DFT results

crystal  space group  case  method  remark  result
monoclinic SrCuZn3  C2/c, No. 15  Ba_Sr, 1 in 6  DFT (PBEsol)  -  N(E) within ~0.4 eV of E_F 0.537 states/eV per atom
tetragonal Nb8V  I4/mmm, No. 139  -  HSEsol  -  N(E) within ~0.4 eV of E_F 1.190 states/eV per atom
tetragonal LuCr4Al8  I4/mmm, No. 139  V_Cr⁰, 26-atom cell  DFT (r2SCAN)  doubtful: the cells may be in different spin or electronic states, so their differences needn't come from the stated change  N(E) within ~0.4 eV of E_F 0.508 states/eV per atom; spin polarisation in the vicinity of the Fermi level -3.68 %; total spin moment m_s of the cell 3.317 μB; maximum local spin moment 2.938 μB
orthorhombic BaSrGe2  Pmc21, No. 26  La_Ba, 1 in 8  HSEsol  -  N(E) within ~0.4 eV of E_F 0.351 states/eV per atom
A15 niobium-germanium  Pm-3n, No. 223  Fe_Ge, 1 in 8  AM05  -  N(E) within ~0.4 eV of E_F 1.030 states/eV per atom
SnGe  Cm  neutral Li interstitial, 36-atom cell  hybrid DFT (HSE06)  -  N(E) within ~0.4 eV of E_F 0.122 states/eV per atom
tetragonal Y5PdCu4  P4/mmm, No. 123  -  DFT (r2SCAN)  -  N(E) within ~0.4 eV of E_F 0.641 states/eV per atom
rhombohedral titanium(III) sulfide  R-3, No. 148  -  DFT (r2SCAN)  -  N(E) within ~0.4 eV of E_F 0.601 states/eV per atom
monoclinic SrCu12  C2/m, No. 12  Sr_i⁰, 26-atom cell  hybrid DFT (HSE06)  -  N(E) within ~0.4 eV of E_F 0.258 states/eV per atom
Zr4Pt2Pd2AlGa3  Imm2  -  SG4  -  N(E) within ~0.4 eV of E_F 0.636 states/eV per atom
TiMoS2Se2  P3m1  P substituting for S (next to 3 Ti), 1 in 8  rVV10  -  N(E) within ~0.4 eV of E_F 0.282 states/eV per atom
monoclinic IrCo5  Cm, No. 8  V_Co⁰ (site 2 of 5), 36-atom cell  DFT (r2SCAN)  -  N(E) within ~0.4 eV of E_F 0.882 states/eV per atom; spin polarisation in the vicinity of the Fermi level -53.54 %; total spin moment m_s of the cell 56.16 μB; maximum local spin moment 2.012 μB
hexagonal Co3Si  P63/mmc, No. 194  Sb_Si, 1 in 6  DFT (PBEsol)  -  N(E) within ~0.4 eV of E_F 1.371 states/eV per atom
Sn5Ge3Si4  Pm  neutral Sn vacancy (site 2 of 5), 24-atom cell  DFT (PBEsol)  -  N(E) within ~0.4 eV of E_F 0.271 states/eV per atom
trigonal Pd13Tl9  P-3m1, No. 164  V_Pd⁰ (site 3 of 4), 44-atom cell  DFT (r2SCAN)  -  N(E) within ~0.4 eV of E_F 0.363 states/eV per atom
tetragonal MgCdSc3Ag  I4/mmm, No. 139  -  DFT (r2SCAN)  -  N(E) within ~0.4 eV of E_F 0.871 states/eV per atom; isotropic shear modulus μ (Hill approximation) 38.47 GPa; Hill-averaged Young's modulus 97.35 GPa; mixing energy relative to Mg2Sc3Ag and Cd2Sc3Ag in the P4/mmm structure -6.616 meV per atom; polycrystalline Poisson's ratio ν (Hill average) 0.265; longitudinal sound velocity v_l (polycrystalline) 4.965 km/s
monoclinic RhCo3PtAg  Cm, No. 8  -  DFT (PBEsol)  -  N(E) within ~0.4 eV of E_F 1.168 states/eV per atom; spin polarisation in the vicinity of the Fermi level -56.76 %; maximum local spin moment 1.889 μB
tetragonal LaYC4  P4/nmm, No. 129  -  DFT (PBEsol)  -  N(E) within ~0.4 eV of E_F 0.277 states/eV per atom
Heusler LiRhGa2  -  Fe_Rh, 1 in 8  HISS  -  N(E) within ~0.4 eV of E_F 0.283 states/eV per atom; spin polarisation in the vicinity of the Fermi level -2.80 %; maximum local spin moment 2.823 μB
trigonal niobium monosulfide  P-3m1, No. 164  Li_Nb, 1 in 18  GFN1-xTB (tight binding)  -  N(E) within ~0.4 eV of E_F 1.450 states/eV per atom
ScTiCu4GaAl  P4/mmm  Ge substituting for Al, 1 in 4  DFT (PBEsol)  -  N(E) within ~0.4 eV of E_F 0.320 states/eV per atom
orthorhombic Ca2In3  Fdd2, No. 43  Pb_In (site 1 of 2), 1 in 18  r2SCAN+SOC  -  N(E) within ~0.4 eV of E_F 0.403 states/eV per atom
triclinic Pd7Al3  P-1, No. 2  -  r2SCAN+rVV10  -  N(E) within ~0.4 eV of E_F 0.298 states/eV per atom
C15 ZrMo2  -  -  rSCAN  -  N(E) within ~0.4 eV of E_F 0.564 states/eV per atom
monoclinic ZrTa2C3  C2/c, No. 15  Ta_Zr⁰, 36-atom cell  hybrid DFT (HSE06)  -  N(E) within ~0.4 eV of E_F 0.241 states/eV per atom
tetragonal Zr2Cu2Si2AsP  P4mm, No. 99  -  HISS  -  N(E) within ~0.4 eV of E_F 0.130 states/eV per atom
monoclinic Ge2Si3C2  Cm, No. 8  C_Ge⁰ (site 1 of 4), 42-atom cell  rMS-RPBEl  -  N(E) within ~0.4 eV of E_F 0.114 states/eV per atom
orthorhombic Ca6Pt5Au  Immm, No. 71  -  DFT (PBEsol)  -  N(E) within ~0.4 eV of E_F 0.246 states/eV per atom; isotropic shear modulus μ (Hill approximation) 31.96 GPa; Hill-averaged Young's modulus 84.27 GPa; polycrystalline Poisson's ratio ν (Hill average) 0.319; longitudinal sound velocity v_l (polycrystalline) 3.557 km/s; aggregate shear-wave velocity V_S 1.836 km/s
rhombohedral Sc4Rh2PtGa  R-3m, No. 166  Zn_Ga, 1 in 4  SG4  -  N(E) within ~0.4 eV of E_F 0.560 states/eV per atom
tetragonal BaAl2Si2  I4/mmm, No. 139  V_Al⁰, 25-atom cell  DFT (LDA)  -  N(E) within ~0.4 eV of E_F 0.371 states/eV per atom
monoclinic CaRhZn  C2/m, No. 12  -  rev-vdW-DF2  -  N(E) within ~0.4 eV of E_F 0.601 states/eV per atom
hP16-tungsten triboride  P63/mmc, No. 194  -  r2SCAN+SOC  -  N(E) within ~0.4 eV of E_F 0.085 states/eV per atom